First-principles data

Compound & Symmetry & System & Theory & Remark & E_surf [J/m²] \\
\hline
C14 Os₂Ce & P6₃/mmc & (10-10) surface plane, 13.8 Å thick & DFT-PBEsol & - & 2.3 \\
MgBaGe & P2₁3 & (110) surface plane, 10.2 Å thick & DFT-r2SCAN & - & 0.6 \\
LaYO2 & R-3m & (11-20) surface, 13.4 Å film & DFT-r2SCAN & - & 0.9 \\
CuYBC & P4/nmm & (100) surface plane, 8.9 Å thick & DFT (LDA) & doubtful: it includes the strain energy of another functional's geometry & 2.2 \\
Sc3HfCu2 & P4/mmm & (110) surface, 6.8 Å film & DFT-PBEsol & - & 1.5 \\
Ti6MoCo5 & Immm & (001) surface, 6.3 Å film & MACE-MPA-0 (machine-learned potential) & - & 2.1 \\
InRh₂La₂ & P4/mbm & (100) surface plane, 7.6 Å thick & MS-B86bl & doubtful: it includes the strain energy of another functional's geometry & 0.9 \\
Bi₄Y₅Se & I4/m & (110) surface plane, 20.6 Å thick & vdW-DF2 & doubtful: it includes the strain energy of another functional's geometry & 0.7 \\